Calculated properties

r2SCAN+rVV10//rev-vdW-DF2 gives the reaction TiCpCl2* → TiCl2* + (Cp)* on Si/Ti-terminated Ti5Si3(0001) (remark: this method puts whole depositions too far uphill; run without spin, with rev-vdW-DF2's change with spin added; the program warned about an electronic state; an adsorbate's ring lies on the surface, and has nearly left its metal) a reaction energy (each species adsorbed separately) of 0.21 eV.

rev-vdW-DF2 gives the decomposition of SiH2F2* into SiH2F* and F* over Ni/Si-terminated NiSi(010) (lattice constants ordered b < a < c) (remark: not checked against measurements; a bond is so stretched that an adsorbate may be little more than its pieces) a reaction energy (each species adsorbed separately) of -0.44 eV.

r2SCAN+rVV10//rev-vdW-DF2 gives the reaction CHCCCHCO* → CHCCCHC* + O* on Ir(100) (remark: not checked against measurements) a reaction energy (each species adsorbed separately) of 0.19 eV.

r2SCAN+rVV10 gives the etch step (*Si)2(*SiF)SiF → the surface without it + SiF2(g) (SiF2 leaving, with its neighbour's F; doped with As; As in place of a subsurface Si, two bonds from the site) on Si(100)-(2×1), with one F on each dimer atom (1.18 nm² cell) (remark: this method missed its lab check on desorption; a state is metallic, and so sensitive to the k-mesh; for the first to leave a perfect terrace; for very heavy doping, and the dopant's effect is uncertain by about 0.1 eV) a reaction energy (to the separated products) of 4.32 eV.

rev-vdW-DF2//r2SCAN+rVV10 gives the reaction InMe2* → InMe* + Me* (further dissociation; following InMe3 → InMe2* + Me*; the grafted In is bonded to one N of the surface) on pristine TiN(100) surface (1.16 nm² cell) (remark: not checked against measurements; its electronic state is in doubt; the reference surface relaxed to a lower form) a reaction energy of 0.00 eV.

optB88-vdW//rev-vdW-DF2 predicts that the reaction CH3OH* → CH2OH* + H* on Rh(211) precovered with 5.6 Cl per nm² (1.07 nm² cell) (remark: not checked against measurements) has a reaction energy (each species adsorbed separately) of 0.29 eV.

optB88-vdW//rev-vdW-DF2 gives Me-amd_ads → CH3NC(CH3)NCH2_ads + H_ads on Cu(111) (Me-amd: N,N'-dimethylacetamidinate) (remark: not checked against measurements) a reaction energy (each species adsorbed separately) of 0.70 eV.

optB88-vdW//rev-vdW-DF2 predicts that the reaction Hf(N(CH3)2)2(Cp)* → Hf(N(CH3)2)2* + (Cp)* on Si-terminated HfSi(210) (axes b < c < a) (remark: this method puts whole depositions too far uphill) has a reaction energy (each species adsorbed separately) of 0.84 eV.

optB88-vdW//rev-vdW-DF2 gives cleavage of hydrogen from surface-bound CH3N, with CH2N and H both staying adsorbed, on NiAl(100) terminated by aluminum (remark: not checked against measurements) a reaction energy (each species adsorbed separately) of -0.06 eV.

rev-vdW-DF2//r2SCAN+rVV10 predicts that the etch step *PdBr + *Br → PdBr2(g) (the Pd is an adatom, and takes Br from the terrace) on Pd(111) with 1.0 Br per nm² on its terrace (1.05 nm² cell) (remark: not checked against measurements; another form of the site takes a further ligand with no barrier; its electronic state is in doubt) has a reaction energy (to the adsorbed products, before desorption) of -0.06 eV and a reaction energy (to the adsorbed product in its lowest form found) of -0.23 eV.

HSE06-D3(BJ)//r2SCAN+rVV10 gives the reaction CH3* + H* → CH4(g) (recombinative desorption) at two bonded surface atoms (Ga-CH3 and As-H) on otherwise clean (110) surface of GaAs subjected to −1.5% strain in the surface plane (1.31 nm² cell) (remark: not checked against measurements) a reaction energy (to the separated products) of -0.12 eV, a reaction energy (to the adsorbed products, before desorption) of -0.34 eV and a desorption energy of the gaseous product of 0.22 eV.

r2SCAN+rVV10//rev-vdW-DF2 predicts that the surface reaction NiCl* + H* → Ni* + HCl* on the Al-terminated Ni2Al3(10-11) surface (remark: this method puts whole depositions too far uphill) has a reaction energy (each species adsorbed separately) of 2.66 eV.

r2SCAN on r2SCAN+rVV10 geometries predicts that the reaction Si-N + H2 → Si-H + H-N of one molecule with one Si-N bond in amorphous Si4O5N2 (lowest found in a search over such bonds) (remark: the same calculation in r2SCAN+rVV10 missed its lab check on reaction energies; a learned potential made the glass) has a reaction energy (from the free gas and the empty glass, negative if favourable) of -1.45 eV.

PBE0-D3(BJ) on r2SCAN+rVV10 geometries gives the reaction Si-C + HCl → Si-Cl + H-C of one molecule with one Si-C bond in amorphous SiOCN with 11% H (modelled as Si40O40N18C10H14) (at one 2.03 Å bond picked for a low transition state, with the attacked Si bonded to 1 O, 1 N and 2 C, and the leaving C to 4 Si at angles of 99°, 115° and 116° to the bond) (remark: the same calculation in r2SCAN+rVV10 missed its lab check on reaction energies; the glass is a bond-switching model) a reaction energy (from the free gas and the empty glass, negative if favourable) of -0.07 eV.

optB88-vdW//rev-vdW-DF2 predicts that the reaction Co(PF3)3* → Co(PF3)2* + PF3* on Co/Si-terminated CoSi2(110) (remark: this method puts whole depositions too far uphill) has a reaction energy (each species adsorbed separately) of -0.28 eV.

r2SCAN+rVV10 predicts that the reaction Si-OH + H2S → Si-SH + H2O of one molecule with one Si-OH bond in non-crystalline SiO2 with 1 mol of OH per 6 mol of Si (simulation cell Si36O75H6) (at one 1.62 Å bond picked for a low product, with the attacked Si bonded to 4 O, and the leaving O to 1 H and 1 Si at an angle of 118° to the bond) (remark: this method missed its lab check on reaction energies; the glass is a bond-switching model) has a reaction energy (from the free gas and the empty glass, with the by-product removed to the gas, negative if favourable) of 0.53 eV.

r2SCAN+rVV10//rev-vdW-DF2 gives SiH3CH3* splitting into CH3* and SiH3* on the (111) facet of C54-TiSi2, Si-terminated, with 1.7 C6H6 per nm² preadsorbed (1.82 nm² cell) (remark: not checked against measurements; an adsorbed state may be short-lived) a reaction energy (each species adsorbed separately) of 0.07 eV.

optB88-vdW//rev-vdW-DF2 gives the reaction AlH(CH3)2* → AlH(CH3)* + CH3* on Al-terminated θ-CuAl2(001) precovered with 1.1 iPr-amd per nm² (1.83 nm² cell, iPr-amd: N,N'-diisopropylacetamidinate) (remark: this method puts whole depositions too far uphill) a reaction energy (each species adsorbed separately) of -0.02 eV.

rev-vdW-DF2//r2SCAN+rVV10 predicts that the reaction O-H* + O-Ti(NEt2)3* → (O)2Ti(NEt2)2* + HNEt2 (later ligand exchange; following O-H* + Ti(NEt2)4 → O-Ti(NEt2)3* + HNEt2; the grafted Ti is bonded to one O of the surface) on hydroxylated anatase TiO2(001) surface with a terminal OH density of 4.7 nm⁻² (1.28 nm² cell) (remark: not checked against measurements; may be largely strain) has a reaction energy (to the separated products) of -0.05 eV, a reaction energy (to the adsorbed products, before desorption) of -0.21 eV and a desorption energy of the gaseous product of 0.16 eV.

r2SCAN+rVV10 gives the reaction Si-O + HF → Si-F + H-O of one molecule with one Si-O bond in amorphous CaMgSi2O6 (at one 1.62 Å bond picked for a low transition state, with the attacked Si bonded to 4 O, and the leaving O to 1 Si and 2 Mg at angles of 110° and 120° to the bond) (remark: this method missed its lab check on reaction energies; a learned potential made the glass; other bonds change too; the search is unsure in glasses with a metal; the attacked bond doesn't fully break) a reaction energy (from the free gas and the empty glass, negative if favourable) of -0.80 eV.

RPBE//r2SCAN+rVV10 gives the etch step CF4(g) → CF3 (near the surface, with no covalent bond to it) + F (on 1 Ga) (CF4 breaking its C-F bond) on pristine GaP(110) surface (1.25 nm² cell) (remark: not checked against measurements; its electronic state is in doubt) a reaction energy (from the separated reactants to the product) of 2.15 eV.

r2SCAN+rVV10 predicts that the reaction C5H5* → C5H4* + H* (ligand's decomposition on a metal; following CpH → C5H5* + H) on clean W(110) (1.13 nm² cell) (remark: not checked against measurements) has a reaction energy of -0.11 eV and a reaction energy (to the product, at the best site found) of -0.39 eV.

rev-vdW-DF2 on r2SCAN+rVV10 geometries gives the reaction Ga-O + H2O → Ga-OH + H-O of one molecule with one Ga-O bond in amorphous InGaZnO4 network (mean over 3 typical bonds) (remark: the same calculation in r2SCAN+rVV10 missed its lab check on reaction energies; a learned potential made the glass; the search is unsure in glasses with a metal; many such bonds gave no path; at some sites the attacked bond doesn't fully break; at some sites it includes a lasting rearrangement of the glass) a reaction energy (from the free gas and the empty glass, negative if favourable) of 0.82 eV.

rev-vdW-DF2//r2SCAN+rVV10 predicts that the ligand transfer F* + Al(C2H5)3 → C2H5* + AlF(C2H5)2, which hands C2H5 to a top Sc atom (originally bonded to 5 F) on ScF3(100) at its fivefold site (1.62 nm² cell) (remark: not checked against measurements; the product has a lower form) has a reaction energy (from the separated reactants to the separated products) of 1.15 eV and a desorption energy of the gaseous product of 1.84 eV.